{"formula": "BaSrMgZnN", "sg": "#25", "case": "2/2 superlattice", "xc": "hybrid DFT (HSE06)", "DOS within ~0.4 eV of EF [states/eV per atom]": 0.551}
{"formula": "BaPbTi2S6", "sg": "P4/mmm", "case": "1 + 1 superlattice", "xc": "WC", "DOS within ~0.4 eV of EF [states/eV per atom]": 0.290}
{"formula": "OsRuAl4", "sg": "#14", "case": "2/2 superlattice", "xc": "DFT (r2SCAN)", "remark": "doubtful: differences from other cells or methods may come from unequal k-meshes, smearings or other settings", "DOS within ~0.4 eV of EF [states/eV per atom]": 0.354}
{"formula": "HfNbSe2Te2", "sg": "#156", "xc": "rMGGAC", "DOS within ~0.4 eV of EF [states/eV per atom]": 0.415}
{"formula": "NbSeS", "sg": "#156", "case": "1/1 superlattice", "xc": "HSE06+D3(BJ)", "DOS within ~0.4 eV of EF [states/eV per atom]": 0.444}
{"formula": "YSiGe", "sg": "#191", "case": "4/4 superlattice", "xc": "mBEEF", "DOS within ~0.4 eV of EF [states/eV per atom]": 0.488}
{"formula": "NbMoN2", "sg": "#194", "xc": "TM", "DOS within ~0.4 eV of EF [states/eV per atom]": 0.285}
{"formula": "Co2Cu3Pd3", "sg": "Pmmn", "case": "2 + 2 superlattice", "xc": "DFT (r2SCAN)", "remark": "doubtful", "DOS within ~0.4 eV of EF [states/eV per atom]": 0.586}